* O vacancy near the amorphous HfO2/amorphous In2O3 interface, 0.3 Å into the amorphous In2O3 from interface 2, total charge +1, reaction: H in the O vacancy → the vacancy + H on a nearby anion: HISS (remark: one path at one site in one model; the products have a lower arrangement; not checked against measurements) reverse barrier 0.93 eV, reaction energy (final less initial state) 0.86 eV
* silicon dangling bond backed by two Si and one O near the interface of SiO2 on Si0.75Ge0.25(001) biaxially strained to Si, 0.7 Å into the Si0.75Ge0.25 from interface 2, total charge 0, reaction: Si-H + H′2 → Si-H′ + HH′: HSE (remark: one path at one site in one model; the products have a lower arrangement; this method missed its lab check) reverse barrier 1.41 eV, reaction energy (final less initial state) 0.04 eV
* bare monoclinic HfO2(001), etch step *HfBr2 + HBr(g) → *HfBr2-Br + H (on 1 O) (HBr splitting its H-Br bond; once the site has reacted with 2 HBr), 1.06 nm² cell: ωB97M-V//r2SCAN+rVV10 (remark: not checked against measurements; other bonds change too; the product isn't quite the equation's; the surface is metastable, as it has a lower form) reverse barrier 1.29 eV
* near-interface C dangling bond backed by three Si, Al2O3 on 4H-SiC(0001), 1.0 Å into the 4H-SiC from interface 2, the C face, (000-1), of 4H-SiC against Al2O3, total charge 0, reaction: among the atoms of C• + H2, a step that breaks C-H and Al-H and forms C-H, Al-H and Al-H: r2SCAN+rVV10 (remark: one path at one site in one model; a more direct path may be much lower; an end point may not be fully relaxed; more than one step, with one saddle converged; the same calculation in HSE06 missed its lab check) reverse barrier 0.86 eV
* vacant O site near the interface of amorphous Al2O3 on bixbyite-phase In2O3(001), 4.7 Å into the bixbyite In2O3 from interface 1, total charge 0, reaction: the O vacancy + H2 → 2 H on its cations: HISS (remark: one path at one site in one model; an end point may not be fully relaxed; not checked against measurements) reverse barrier 1.63 eV
* a regular Si-Si bond near the interface of SiO2 on Si(001), 0.2 Å into the amorphous SiO2 from interface 2, total charge 0, reaction: Si-Si + HCl → Si-Cl + H-Si: r²SCAN (remark: one path at one site in one model; an end point may not be fully relaxed; more than one step, with one saddle converged; the path dips below its end; not checked against measurements) reverse barrier 0.86 eV
* dimerized Ge(100)-(2×1) with one terminal Ge-H bond per dimer atom, etch step (*Ge)GeF3 + H2O(g) → *GeH + GeF3(OH)(g) (H2O breaking the last Ge-Ge back bond; once the site has reacted with 2 HF), 1.28 nm² cell: RPBE//r2SCAN+rVV10 (remark: r2SCAN+rVV10 missed its lab check on barriers; may include the relief of strain in an etched pit) reverse barrier (from the adsorbed products) 2.03 eV
* fluorinated rutile GeO2(110), with 5.6 terminal F and 5.6 bridging F per nm², etch step *GeF2 + HCl(g) → *GeF2-Cl + H (on 1 O) (HCl splitting its H-Cl bond), at a site with one Ge that starts bonded to O at 1.84, O at 1.84, O at 1.86, O at 1.86, F at 1.92 and F at 1.92 Å, 1.07 nm² cell: r2SCAN+rVV10 (remark: not checked against measurements; other bonds change too; sensitive to the slab's thickness; the product isn't quite the equation's) reverse barrier 0.21 eV
* regular O atom near the interface of amorphous Al2O3 on β-Ga2O3(-201), 3.4 Å into the amorphous Al2O3 from interface 1, total charge +1, reaction: O-H → H on another O, sought towards the channel's middle: HSE (remark: one path at one site in one model; not checked against measurements) reverse barrier 0.07 eV
* Ga dangling bond with two Sb and one O back-bond near the Al2O3/Ga-terminated GaSb(001) interface, 0.2 Å into the GaSb from interface 1, the upper cation-terminated (001) face of GaSb against Al2O3, total charge 0, reaction: Ga• + H2 → Ga-H + H: r²SCAN (remark: one path at one site in one model; the released atom ends up bonded, not free; the products have a lower arrangement; not checked against measurements) reverse barrier 0.79 eV, reaction energy (final less initial state) 0.45 eV
* α-cristobalite SiO2(101) with 4.9 single Si-OH groups per nm², reaction O-Zr(NMe2)3* + NH3 → O-Zr(NH2)(NMe2)2* + HNMe2 (co-reactant's ligand exchange; following O-H* + Zr(NMe2)4 → O-Zr(NMe2)3* + HNMe2; the grafted Zr is bonded to one O and one OH of the surface), 1.63 nm² cell: HSE06-D3(BJ)//r2SCAN+rVV10 (remark: r2SCAN+rVV10 missed its lab check on barriers; a barrierless path may exist; a lower path may exist; other bonds change too) reverse barrier (from the adsorbed products) 2.29 eV
* Al(111) with 3.6 I per nm² on its terrace, etch step *AlI + *I → AlI2(g) (the Al is an adatom, and takes I from the terrace), 1.10 nm² cell: RPBE//r2SCAN+rVV10 (remark: not checked against measurements; another form of the site takes a further ligand with no barrier; other bonds change too; the saddle may be that of another motion) reverse barrier (from the adsorbed products) 0.25 eV
* an O vacancy near the interface of Al2O3 on As-terminated In0.5Ga0.5As(001), 1.0 Å into the amorphous Al2O3 from interface 1, the upper As-terminated (001) face of In0.5Ga0.5As against Al2O3, total charge 0, reaction: the O vacancy + H2 → 2 H on its cations: HSE (remark: one path at one site in one model; the products have a lower arrangement; not checked against measurements) reverse barrier 1.32 eV, reaction energy (final less initial state) -0.69 eV
* a Si dangling bond (backed by two Si and one O) near the interface of HfO2/SiO2 on Si(001), 0.5 Å into the Si from interface 4, the lower (001) face of Si against SiO2, total charge 0, reaction: Si-H + H2S → Si-SH + H2: r2SCAN+rVV10 (remark: one path at one site in one model; the products have a lower arrangement; not checked against measurements) reverse barrier 1.01 eV, reaction energy (final less initial state) 0.54 eV
* bare 4H-SiC(11-20), etch step CH3F(g) → CH3 (on 1 Si) + F (on 1 Si) (CH3F breaking its C-F bond), 1.07 nm² cell: rev-vdW-DF2//r2SCAN+rVV10 (remark: not checked against measurements; a lower path may exist; a spin crossing wasn't calculated; its electronic state is in doubt) reverse barrier 2.71 eV
* NH2/NH-terminated β-Si3N4(0001) (6.0 and 6.0 nm⁻², respectively), etch step (*N)SiF3 + H2O(g) + H2O(g) → *NH + H2O(g) + SiF3(OH)(g) (H2O breaking the last Si-N back bond, with a second H2O as the proton's relay; once the site has reacted with 2 HF; the site also has a dative bond), 1.50 nm² cell: ωB97M-V//r2SCAN+rVV10 with a CCSD(T) cluster correction (remark: r2SCAN+rVV10 missed its lab check on barriers; a higher saddle may lie on the way; other bonds change too; the by-product is still bonded; the reference surface relaxed to a lower form) reverse barrier (from the adsorbed products) 1.75 eV, overall barrier (largest rise from any state to a later one, desorption included) 1.28 eV
* •C≡C3 dangling-bond defect centered on a top-layer Si site near the SiO2/4H-SiC{0001} interface (model 4), 0.9 Å into the 4H-SiC from interface 1, the Si face, (0001), of 4H-SiC against SiO2, total charge +1, reaction: C-H + H on an anion → bare C + H2: HSE (remark: one path at one site in one model; this method missed its lab check) reverse barrier 0.96 eV
* near-interface N vacancy in Al2O3/GaN(0001), 0.9 Å into the GaN from interface 2, the N face, (000-1), of GaN against Al2O3, total charge +2, reaction: H in the N vacancy → the vacancy + H on a nearby anion: HSE (remark: one path at one site in one model; the products have a lower arrangement; not checked against measurements) reverse barrier 0.41 eV, reaction energy (final less initial state) 1.58 eV
* a Si dangling bond (backed by two N and one O) near the interface of Si4O5N2 on Si(001), 1.9 Å into the amorphous Si4O5N2 from interface 1, total charge 0, reaction: Si• + H2O → Si-OH + H: r²SCAN (remark: one path at one site in one model; an end point may not be fully relaxed; more than one step, with one saddle converged; not checked against measurements) reverse barrier 0.59 eV
* fluorinated wurtzite ZnO(10-10), with 11.9 F per nm², ligand transfer F* + Al(C2H5)3 → C2H5* + AlF(C2H5)2, which hands C2H5 to a top Zn atom (originally bonded to 4 F and 1 O), 1.34 nm² cell: rev-vdW-DF2//r2SCAN+rVV10 (remark: r2SCAN+rVV10 missed its lab check on barriers; a higher saddle may lie on the way; a lower path may exist; its electronic state is in doubt; the surface is metastable, as it has a lower form) reverse barrier (from the adsorbed products) 1.00 eV, overall barrier (largest rise from any state to a later one, desorption included) 1.46 eV
* amorphous Si2N2O surface with 1.7 NH2/nm², 3.4 OH/nm² and 3.4 NH/nm², etch step (*NH)2(*O)Si(OH) + HF(g) → (*NH)2SiF(OH) + *OH (HF breaking the Si-O back bond, with a neighbouring group of the surface as the proton's relay), at the Si that starts bonded to O at 1.62, O at 1.66, N at 1.70 and N at 1.73 Å, whose 1.66 Å bond breaks, 1.18 nm² cell: RPBE//r2SCAN+rVV10 (remark: r2SCAN+rVV10 missed its lab check on barriers; a higher saddle may lie on the way; its edge-sharing tetrahedra may be unusually reactive; one patch of a glass that a learned potential made; one site of one small amorphous model; the saddle covers only a later part of the step; the saddle covers only part of the step; the surface is metastable, as it has a lower form) reverse barrier 2.31 eV
* Ge_2Si≡Ge• centre near the interface of SiO2 on relaxed Si0.25Ge0.75(001), 0.5 Å into the Si0.25Ge0.75 from interface 2, total charge 0, reaction: Ge• + H2 → Ge-H + H: HSE (remark: one path at one site in one model; the released atom ends up bonded, not free; this method missed its lab check) reverse barrier 1.03 eV
* O vacancy near the amorphous Al2O3/amorphous InGaZn4O7 interface, 0.7 Å into the amorphous Al2O3 from interface 1, total charge +1, reaction: H in the O vacancy → the vacancy + H on a nearby anion: HISS (remark: one path at one site in one model; the products have a lower arrangement; not checked against measurements) reverse barrier 0.91 eV, reaction energy (final less initial state) 1.12 eV
* 2×2 Al-adatom reconstruction of clean AlN(0001), reaction SiH4(g) → SiH3* + H* (dissociative adsorption; SiH3 goes to the Al adatom and H to the Al rest atom) at an adatom and the nearest rest atom (bare Al and bare Al), 1.00 nm² cell: RPBE//r2SCAN+rVV10 (remark: r2SCAN+rVV10 missed its lab check on barriers; other bonds change too; the product isn't quite the equation's) reverse barrier (from an intermediate) 1.15 eV
* OH/H-terminated GaN(10-10) (one OH per surface Ga, one H per surface N), etch step *Ga + *OH + HCl(g) → *Ga-Cl + H2O(g) (HCl turning OH into H2O), 0.99 nm² cell: RPBE//r2SCAN+rVV10 (remark: not checked against measurements; a higher saddle may lie on the way; the saddle covers only a later part of the step; the saddle covers only part of the step) reverse barrier (from the adsorbed products) 0.65 eV
* normal Zn-O bond near the interface of a-HfO2 on a-InGa3Zn2O8, 0.3 Å into the amorphous HfO2 from interface 1, total charge 0, reaction: Zn-O + H2 → Zn-H + H-O: HISS (remark: one path at one site in one model; the bonds that change differ from those named; an end point may not be fully relaxed; may include a change elsewhere in the stack; the end differs between HSE06 and r2SCAN; not checked against measurements) reverse barrier 0.56 eV, reaction energy (final less initial state) -0.43 eV
* a Ga dangling bond (backed by three N) near the interface of SiO2 on the polar faces of GaN, 0.7 Å into the GaN from interface 1, the Ga face, (0001), of GaN against SiO2, total charge 0, reaction: Ga• + H2 → Ga-H + H: RPBE (remark: one path at one site in one model; the released atom ends up bonded, not free; not checked against measurements) reverse barrier 0.55 eV
* H-terminated Si(111) with one H per top-layer Si atom, etch step (*Si)3SiH + Br2(g) → (*Si)2SiHBr + *SiBr (Br2 breaking the Si-Si back bond), 1.15 nm² cell: r2SCAN+rVV10 (remark: this method missed its lab check on barriers; a ligand bridges two atoms, which the equation doesn't show; a lower path may exist; other bonds change too) reverse barrier 0.39 eV
* Al2O3(0001) (α phase, bare surface), ligand transfer O* + CCl4 → O-CCl3* + Cl*, which hands Cl to a top Al atom (originally bonded to 3 O), 1.37 nm² cell: RPBE//r2SCAN+rVV10 (remark: not checked against measurements; other bonds change too; the saddle may be that of another motion; this method's largest rise lies between other states) reverse barrier 2.88 eV
* V_O near the a-SiO2/a-InGaZnO4 interface, model 2, 1.2 Å into the amorphous InGaZnO4 from interface 1, total charge 0, reaction: the O vacancy + H2 → 2 H on its cations: HSE (remark: one path at one site in one model; an end point may not be fully relaxed; the products have a lower arrangement; not checked against measurements) reverse barrier 0.93 eV, reaction energy (final less initial state) 0.18 eV
* a Ge dangling bond (backed by three Ge) near the interface of HfO2 on Ge(001), 0.7 Å into the Ge from interface 2, the lower (001) face of Ge against HfO2, total charge 0, reaction: Ge• + H2 → Ge-H + H: HSE (remark: one path at one site in one model; the released atom ends up bonded, not free; an end point may not be fully relaxed; may include a change elsewhere in the stack; more than one step, with one saddle converged; not checked against measurements) reverse barrier 0.61 eV
* As dangling bond (back-bonded to two Ga and one Al) near the Al2O3/As-terminated GaAs(001) interface, 1.0 Å into the GaAs from interface 2, the lower As-terminated (001) face of GaAs against Al2O3, total charge +1, reaction: As-H + H on an anion → bare As + H2: HSE (remark: one path at one site in one model; the bonds that change differ from those named; an end point may not be fully relaxed; more than one step, with one saddle converged; not checked against measurements) reverse barrier 2.12 eV